formula  case  functional  result
first intermediate in the aqueous cleavage of the Si-O bond of Si(CH2Cl)(CH3)2-OSiH3 (a cluster model of a silylated oxide or low-k film) by water  3 further explicit waters, in pure water, associative path; at this point: adduct  ωB97M-V/SMD//B3LYP-D4  Si-O Wiberg bond order (bond to the leaving group) 0.49; intrinsic atomic orbital charge on the central Si 1.55 e; intrinsic atomic orbital charge on the leaving O -1.01 e
the second transition state in the aqueous cleavage of the Si-O bond of Si(OSiH3)3-OH (a cluster model of SiO2) by water (helped by HF)  3 further explicit waters, etchant at 1 mol/L, associative path; at this point: Si-O breaks  ωB97M-V/SMD//B3LYP-D4  Si-O Wiberg bond order (bond to the leaving group) 0.24; intrinsic atomic orbital charge on the central Si 1.89 e; intrinsic atomic orbital charge on the leaving O -0.72 e
second intermediate in the aqueous cleavage of the Si-O bond of Si-OH at a corner of the cube Si8O12, whose other corners bear H (a cluster model of SiO2) by H3PO4  3 further explicit waters, etchant at 1 mol/L, associative path; at this point: adduct  ωB97M-V/SMD//B3LYP-D4  Si-O Wiberg bond order (bond to the leaving group) 0.37; intrinsic atomic orbital charge on the central Si 1.89 e; intrinsic atomic orbital charge on the leaving O -0.70 e
first transition state for acid hydrolysis with H₃O⁺ of the SiO₂ cluster model Si(OH)F₂-OSiH₃ at its Si-O bond, in water  4 further explicit waters, etchant at 1 mol/L, associative path; at this point: Si-O forms  ωB97M-V/SMD//B3LYP-D4  Si-O Wiberg bond order (bond to the leaving group) 0.75; intrinsic atomic orbital charge on the central Si 2.02 e; intrinsic atomic orbital charge on the leaving O -1.02 e; Si-O Wiberg bond order (forming bond) 0.23
the second intermediate in the aqueous cleavage of the Si-O bond of Si(OH)2F-OSiH3 (a cluster model of SiO2) by HF2⁻  6 further explicit waters, etchant at 1 mol/L, associative path; at this point: adduct  ωB97M-V/SMD//B3LYP-D4  Si-O Wiberg bond order (bond to the leaving group) 0.37; intrinsic atomic orbital charge on the central Si 1.96 e; intrinsic atomic orbital charge on the leaving O -0.87 e
second transition state in the aqueous cleavage of the Si-O bond of SiF3-OSiH3 (a cluster model of SiO2) by water (helped by acetic acid)  3 further explicit waters, etchant at 1 mol/L, associative path; at this point: Si-O forms  ωB97M-V/SMD//B3LYP-D4  Si-O Wiberg bond order (bond to the leaving group) 0.69; intrinsic atomic orbital charge on the central Si 2.01 e; intrinsic atomic orbital charge on the leaving O -1.03 e; Si-O Wiberg bond order (forming bond) 0.06
the second intermediate in the aqueous cleavage of the Si-O bond of Si(CH3)2(OH)-OSiH3 (a cluster model of a low-k organosilicate) by HF with HCl  3 further explicit waters, etchant at 1 mol/L, its parts already together, associative path; at this point: adduct  ωB97M-V/SMD//B3LYP-D4  Si-O Wiberg bond order (bond to the leaving group) 0.53; intrinsic atomic orbital charge on the central Si 1.71 e; intrinsic atomic orbital charge on the leaving O -0.83 e; Si-F Wiberg bond order (new bond) 0.47
the third transition state in the aqueous cleavage of the Si-O bond of Si(OH)3-OC2H5 (a cluster model of deposited SiO2) by water  3 further explicit waters, in pure water, associative path; at this point: 2 H transfers  ωB97M-V/SMD//B3LYP-D4  Si-O Wiberg bond order (bond to the leaving group) 0.50; intrinsic atomic orbital charge on the central Si 1.85 e; intrinsic atomic orbital charge on the leaving O -0.72 e
third intermediate in the aqueous cleavage of the Si-O bond of Si(OH)3-OH by water (helped by NH3)  3 further explicit waters, etchant at 1 mol/L, associative path; at this point: adduct  ωB97M-V/SMD//B3LYP-D4  Si-O Wiberg bond order (bond to the leaving group) 0.43; intrinsic atomic orbital charge on the central Si 1.88 e; intrinsic atomic orbital charge on the leaving O -0.74 e
Int2 (Si(OH)F₂-OSiH₃ + HF, Si–O cleavage, SiO₂ cluster model, aq.)  1 further explicit water, etchant at 1 mol/L, associative path; at this point: adduct  ωB97M-V/SMD//B3LYP-D4  Si-O Wiberg bond order (bond to the leaving group) 0.71; intrinsic atomic orbital charge on the central Si 2.04 e; intrinsic atomic orbital charge on the leaving O -1.03 e
second transition state of Si-O bond breaking during aqueous etching of SiO₂ with H₃PO₄ (modeled by the Si(OH)₂F-OSi(OH)₃ cluster)  1 further explicit water, etchant at 1 mol/L, associative path; at this point: H transfer  ωB97M-V/SMD//B3LYP-D4  Si-O Wiberg bond order (bond to the leaving group) 0.40; intrinsic atomic orbital charge on the central Si 1.94 e; intrinsic atomic orbital charge on the leaving O -0.92 e